Simulation summary

When B on N's site next to B on N's site in h-BN [P63/mmc] (at the measured lattice, charge -2, atom: B with 4 B at 1.58 to 1.90 Å, part of the defect) is calculated with r2SCAN meta-GGA, the B Bader charge q (ground state) is 0.58 e and the Bader charge difference Δq of B (defective minus pristine crystal) is -1.64 e.